Crystal, Case, Method, Remark, Result
amorphous HfO₂ at a coverage of 6.7 OH/nm² after conversion of one O-H* site to O-Mo(NᵗBu)₂(NMe₂)* by Mo(NᵗBu)₂(NMe₂)₂ with release of HNMe₂, "reaction Mo(NtBu)2(NMe2)* + H2 → MoH(NtBu)2* + HNMe2, 2.39 nm² cell", rev-vdW-DF2//r2SCAN+rVV10, not checked against measurements; one patch of a glass that a learned potential made, "transition-state level, with the zero of energy at the separated reactants 1.29 eV; adsorbed-product state energy with respect to the isolated reactants 0.02 eV; reaction energy between isolated reactants and isolated products 0.86 eV; E_des of the gaseous product 0.84 eV"
a-SiO₂ with an OH site density of 4.1 sites/nm², "reaction O-H* + GaCl3 → O-GaCl2* + HCl at a full inhibitor layer of (dimethylamino)trimethylsilane (bound by SiMe3(NMe2) + H* → SiC3H9* + C2H7N; 2.8 per nm²), 1.45 nm² cell", rev-vdW-DF2//r2SCAN+rVV10, not checked against measurements; includes a rearrangement of the surface; one patch of a glass that a learned potential made; the slab has a lower form, "transition-state level, with the zero of energy at the separated reactants 0.44 eV; transition-state energy relative to the adsorbed state 0.98 eV; ΔETS, inhibited minus uninhibited surface, each at its best site 0.79 eV; adsorbed-product state energy with respect to the isolated reactants 0.32 eV; reaction energy between isolated reactants and isolated products 0.11 eV"
Ru(0001) (clean surface), "reaction Ru(tmm)(CO)3 → C7H5O3Ru* + H* (by C-H scission; Ru(tmm)(CO)3 = tricarbonyl(trimethylenemethane)ruthenium) at a full inhibitor layer of imidazole (bound by imidazole → C3H3N2* + ½ H2; 4.4 per nm²), less one molecule per cell,, 1.57 nm² cell", r2SCAN+rVV10, not checked against measurements; the top may be a constrained point on the way into the layer, "transition-state level, with the zero of energy at the separated reactants -0.14 eV; transition-state energy relative to the adsorbed state 0.68 eV; ΔETS, inhibited minus uninhibited surface, each at its best site 3.49 eV"
clean TiN(100), "reaction ZrCp(NMe2)3 → Zr(NMe2)3* + C5H5* (ZrCp(NMe2)3 = (cyclopentadienyl)tris(dimethylamido)zirconium), 1.16 nm² cell", rev-vdW-DF2//r2SCAN+rVV10, "r2SCAN+rVV10 missed its lab check on barriers; from a constrained structure, not a true saddle", "transition-state level, with the zero of energy at the separated reactants -0.85 eV"
W(110) (clean surface), "reaction [C4H7O]* + Mo(cht)(CO)3 → [C4H7O]Mo(cht)(CO)2* + CO (Mo(cht)(CO)3 = tricarbonyl(cycloheptatriene)molybdenum) at a full inhibitor layer of butanal (bound by butanal → C4H7O* + ½ H2; 4.0 per nm²), 1.48 nm² cell", r2SCAN+rVV10, not checked against measurements; a spectator ligand has slipped on or left its metal; an unconfirmed saddle; the top may be a constrained point on the way into the layer, "transition-state level, with the zero of energy at the separated reactants 1.64 eV; transition-state energy relative to the adsorbed state 2.21 eV"
bare Cu(111), "reaction Hf(NMe2)4 → Hf(NMe2)3* + NMe2* (Hf(NMe2)4 = tetrakis(dimethylamido)hafnium) at a full inhibitor layer of butanoic acid (bound by nPrCOOH → C4H7O2* + ½ H2; 6.1 per nm²), less one molecule per cell,, 1.48 nm² cell", rev-vdW-DF2//r2SCAN+rVV10, "not checked against measurements; a higher saddle may lie on the way; a surface atom is drawn up, over an unknown barrier; an unconfirmed saddle; the inhibitors move aside, over an unknown barrier", "transition-state level, with the zero of energy at the separated reactants 2.52 eV; transition-state energy relative to the adsorbed state 3.04 eV"